Compound; Space group; Case; Method; Remark; Result; experiment
NaCl-type gallium nitride; -; -; HSE06; -; theoretical smallest direct gap 4.099 eV; GaN (P63mc): band gap 3.42 eV (direct)
AlB2-type TaB2; P6/mmm; -; PBEsol; doubtful: two programs disagree under PBEsol; "resistivity from phonons at 300 K (in the basal plane) 9.599 μΩ cm; resistivity from phonons at 300 K (along c) 9.421 μΩ cm; electron-phonon coupling constant λ 0.855"; resistivity 37 μΩ cm (hexagonal), resistivity 14 μΩ cm
CsRb₂AsF₆; R3, rhombohedral; constrained to the CsRb₂SbF₆ lattice; HSE06; without LO-TO splitting; highest zone-center phonon frequency 516 cm-1; -
Ti₃Cu₂Zn; P4/mmm, tetragonal; -; r2SCAN; -; "density 6.313 g/cm³; mean distance to the nearest neighbour 2.658 Å; lattice constant a 3.053 Å; lattice constant c 9.485 Å; mean distance from the Ti site to its first shell of neighbours 2.819 Å"; -
SrZrO3; R-3c; -; PBEsol; -; formation energy -3.37 eV/atom; SrZrO3 (Pnma): formation enthalpy -1767.3 kJ/mol (298 K)
Sc₆WO₁₂; R3̄, rhombohedral; [11̄00]–[0001] shear strain: +3.6%; HSE06; -; theoretical band gap 4.74 eV; -
SnSi₄C₃Ge₂; Cm, monoclinic; -; r2SCAN; without LO-TO splitting; highest zone-center phonon frequency 798 cm-1; -
NaAuC₂; P4/mmm, tetragonal; -; PBEsol+D3; -; theoretical band gap 0.74 eV; -
ZrPtSe₃Te; P3m1, trigonal; -; vdW-DF2; doubtful: so small a gap may close between the k-points; theoretical band gap 0.07 eV; -
AuPbBi; F-43m; on the lattice of AuSnBi; r2SCAN; without LO-TO splitting; highest zone-center phonon frequency 92 cm-1; -
Li₂SnS₃; Imm2, orthorhombic; -; HSE06; -; theoretical band gap 2.66 eV; Li2SnS3 (monoclinic, C2/c): band gap 2.38 eV
ordered AlP₀.₈As₀.₂; Imm2, orthorhombic; -; PET-OMAD-S (machine-learned potential); -; volume 20.9 Å³/atom; -